{"compound": "HfO2", "space_group": "Pca21, No. 29", "system": "La-for-Hf substitution neighboring a H interstitial defect, charge +1, spin 1/2, about C1 symmetry, nucleus: O with 1 O at 2.07 Å, 2 Hf at 2.09 to 2.11 Å and 1 La at 2.30 Å, with the most spin", "method": "PBEsol on HSE06 geometries", "remark": "a lower, rearranged state exists; the electron may be partly the host's own", "¹⁷O isotropic hyperfine coupling constant [MHz]": -38.2, "A_dip(¹⁷O) (A∥ = A_iso + 2A_dip) [MHz]": -68.9, "eQV_zz/h at the ¹⁷O nucleus [MHz]": -6.48, "Voronoi spin population of the atom [electrons]": 0.429}